## monoclinic Co₃Pt₂Mn (C2/m, No. 12), uniaxial strain ε = +1.5% along [010]
HSE results
remark: doubtful: the cell isn't fully relaxed
calculated band gap: 0.00 eV

## orthorhombic Au₂CaSiS₄ (I222, No. 23), in the unit cell of SrAu₂SiS₄
HSE results
calculated band gap: 2.16 eV

## monoclinic HgZn₂Se₂Te (Cm, No. 8), in the unit cell of Cd₂HgSe₂Te
HSE results
calculated band gap: 0.71 eV

## orthorhombic MnTlFrF₅ (Pmmm, No. 47)
r2SCAN+rVV10 results
calculated band gap: 1.74 eV

## SnSeTe, two-dimensional (2D) nanosheet, +1% equibiaxial in-plane strain
HSE results
calculated band gap: 0.35 eV

## NbSi3C4 (Amm2), at 6 GPa
GGA-PBEsol results
calculated band gap: 0.00 eV

## Ga3BP2Sb2 (Cm)
WC results
calculated band gap: 0.00 eV

## FeCoPt4Ni4 (P4mm)
HSE12s results
calculated band gap: 0.00 eV